| compound | system | method | remark | result |
|---|---|---|---|---|
| pristine TiN(100) | surface Ti atom (bonded to 5 N, and to O of the adsorbate; 0.3 Å above the adsorbate-free surface's top heavy atom) beside intact adsorbed MoOCl4, at a coverage of 0.86/nm² | PBEsol ΔSCF on r2SCAN+rVV10 geometries | its lab check passed, but had no case like this; partly dissociated, with a bond stretched by over 18%; may be in another magnetic state; its calibration, in a metal, may not carry over | core-level Ti 2p3/2 binding energy (from the Fermi level, calibrated to one measured line) 455.10 eV |
| clean rutile TiO$_{2}$(110) surface | surface Ti atom (bonded to 5 O, and to C of the adsorbate; 0.9 Å below the adsorbate-free surface's top heavy atom) beside the adsorbed product of the step InMe3 → InMe2* + Me*, at a coverage of 0.87/nm² | PBEsol ΔSCF on r2SCAN+rVV10 geometries | its lab check passed, but had no case like this; its calibration, in a metal, may not carry over; the product may have lower forms; less sure, as electrons probably drifted into a level that the hole pulls down; less sure for a transition metal in a compound | core-level Ti 2p3/2 binding energy (from the vacuum level of the adsorbate-free surface, calibrated to one measured line) 463.04 eV |
| bare C54-TiSi2(001) | surface Ti atom (bonded to 5 Si, and to 2 C of the adsorbate; level with the adsorbate-free surface's top heavy atom) beside intact adsorbed Mo(CO)6, coverage 0.64 per nm² | PBEsol ΔSCF on r2SCAN+rVV10 geometries | its lab check passed, but had no case like this; the thin slab distorts; the surface is metastable, as it has a lower form; its calibration, in a metal, may not carry over; at best metastable, as a reacted form is lower | core-level Ti 2p3/2 binding energy (from the Fermi level, calibrated to one measured line) 454.01 eV |
| TiN(001)/m-ZrO$_{2}$(010)/TiN(001) stack | Ti atom (bonded to 4 N at 2.04 to 2.14 Å and 1 O at 2.23 Å; 3.3 Å from the defect's centre; in the electrode's outer plane) at Al on N's site (2.4 Å into the monoclinic ZrO2(010) from the electrode's outer plane) in a stack | PBEsol ΔSCF on r2SCAN geometries | atoms' shifts narrowly missed their lab check; one small model of the interface; the stack has a lower, rebuilt form; includes a wider rearrangement of the stack; atoms move off their sites; the stack's own moments are left out | core-level Ti 2p3/2 binding energy (from the Fermi level, calibrated to one measured line) 455.27 eV; core-level Ti 2p binding-energy shift (relative to the mean line inside the electrode without the defect) -0.29 eV; initial-state part of the Ti 2p shift (relative to the mean line inside the electrode without the defect) -0.28 eV; final-state (screening) part of the Ti 2p shift (relative to the mean line inside the electrode without the defect) -0.01 eV |
| bare (0001)-oriented titanium surface | surface Ti atom (bonded to 9 Ti, and to O and C of the adsorbate; level with the adsorbate-free surface's top heavy atom; one of 2 alike) beside reacted HCOOH (split into CHO2 (on Ti) and H (on Ti)), at a coverage of 0.84/nm² | RPBE ΔSCF on r2SCAN+rVV10 geometries | its lab check passed, but had no case like this; other products may be lower | core-level Ti 2p3/2 binding energy (from the Fermi level, calibrated to one measured line) 453.78 eV; core-level Ti 2p3/2 binding-energy shift (relative to the substrate's own line) 0.05 eV |